Calculated properties

## Li2MgSe2 in R3m
r²SCAN+rVV10 results
Young's modulus: 42 GPa